Calculated properties

We ran rev-vdW-DF2 on the surface reaction SiH4(ads) + Cl(ads) → SiH3(ads) + HCl(ads) on Ir(111) bearing 7.8 preadsorbed Cl per nm² (lateral cell area: 1.03 nm²) (remark: this method missed its lab check on clean surfaces' barriers; a pose with a barely broken bond is lower; an adsorbed state may be short-lived; only a state on top of the layer, and a chemisorbed one may have been missed; it may split as it lands; the search may have missed a lower arrangement of the layer; only an estimate, as no saddle converged; the top lies below the separated reactants or products) and found that its activation energy relative to the separately adsorbed reactants is -0.70 eV. When O absorbed interstitially just beneath the CoSi2(110) surface with Co/Si termination (4 O adatoms per cell (4.9 nm⁻²), the most weakly bound one moved to its preferred subsurface site no deeper than 2.15 Å while the rest remain adsorbed) is calculated with rev-vdW-DF2 (remark: a whole plane shifted sideways, so it may depend on the slab's size), the height h of O above the top atoms of the bare surface is -1.62 Å, the closest oxygen–silicon contact distance is 1.71 Å, the closest oxygen–cobalt contact distance is 1.91 Å, the nearest-neighbor O–O distance between this atom and the rest of the layer is 2.85 Å and the atoms-in-molecules (AIM) charge of oxygen is -1.57 e. We ran HSE06 hybrid DFT on the germanium-vacancy pair (GeAl–VAl) in wurtzite aluminium nitride (charge +1, spin 3/2, about Cs symmetry, nucleus: Al with 4 N at 1.87 to 1.88 Å, 1.88 Å from the atom with the most spin, mean of 2 alike) (remark: the isotropic part lacks core polarization) and found that its smallest-magnitude principal value of the ²⁷Al hyperfine tensor is -8.57 MHz, its intermediate-magnitude principal value of the ²⁷Al hyperfine tensor is -9.81 MHz and its ²⁷Al principal hyperfine constant A_ii (largest in magnitude) is -9.90 MHz. When rhenium (Re) (space group P63/mmc, #194) (pure shear stress on the (0001) plane in the [1-100] direction) is calculated with r2SCAN meta-GGA (remark: in r2SCAN the structure is unstable, or nearly so, even before it's strained), the strain along the plane normal under 8.4% shear is 0.2 %, the strain along the plane normal under 8.8% shear is 0.2 %, the strain along the plane normal under 9.2% shear is 0.1 %, the strain along the plane normal under 9.6% shear is 0.0 % and the strain along the plane normal under 10.5% shear is -0.1 %. When the reaction Zn-O + H2 → Zn-H + H-O of one molecule with one Zn-O bond in amorphous ZnSnO3 (mean over 3 typical bonds) is calculated with PBE0-D3(BJ) on r²SCAN+rVV10 geometries (remark: the same calculation in r2SCAN+rVV10 missed its lab check on reaction energies; a learned potential made the glass; the search is unsure in glasses with a metal; reducing the cations instead may be far more favourable; at some sites the attacked bond doesn't fully break; at some sites the energy may include a settling of the glass), the reaction energy relative to the gas-phase molecule and the pristine glass (negative = exothermic) is 1.29 eV. We ran r²SCAN on r²SCAN+rVV10 geometries on one triplet O2 molecule in HfAl2O5 glass (at the bottleneck of one simulation cell, centered 1.74 Å from the nearest atom of the unperturbed glass, shortest guest–host contact O···Al 1.92 Å) (remark: not checked against measurements; a learned potential made the glass; bonds of the glass change; the search can miss sites where the gas takes an electron or reacts; for the intact gas, which may also react with the glass; what the saddle joins is unconfirmed; the gas is partly an ion, which semilocal DFT favours; some of the gas's spin passes to the glass; one of the path's saddles is unconfirmed, so the barrier may be too low; a lower path may be missing; the top is approximate, as no saddle converged) and found that its overall permeation barrier along the optimal minimum-energy path (MEP) through the glass, referenced to the isolated gas species is 4.59 eV and its activation energy for diffusion, from the most stable site to the top of the easiest path through the glass is 4.05 eV. When S_i migration in tantalum mononitride (TaN) (space group P-6m2, #187) (stable configuration: substitutional S on the N sublattice plus the ejected N atom) is calculated with r2SCAN meta-GGA (remark: not checked against measurements; the small cell strains the interstitial, raising its energy; the small cell strains the saddle, raising its energy; a lower path may have been missed), the migration energy E_m within the (001) plane excluding ZPE is 4.94 eV and the E_m in the (001) plane (incl. ZPE) is 4.92 eV. When a C atom (in C6H18N3Zr; bonded to 3 H and N; one of 6 alike) of the adsorbed product of the step N-H* + Zr(NMe2)4 → N-Zr(NMe2)3* + HNMe2 on α-cristobalite-type SiO2(101) with a surface NH2 concentration of 4.9 × 10¹⁸ m⁻² (surface coverage 0.61 nm⁻²) is calculated with PBEsol ΔSCF on r²SCAN+rVV10 geometries (remark: not checked against measurements; one of several forms of this termination; the surface is metastable, as it has a lower form; the product may have lower forms), the carbon 1s core-level binding-energy shift relative to gas-phase TDMAZ C bonded to 3 H and N, averaged over 8 atoms is -1.17 eV.